First-principles data

DFT (LDA) predicts that trigonal BaMgO2 (No. 152) (remark: doubtful: it includes the strain energy of another functional's geometry) has an E_f of -2.94 eV atom⁻¹.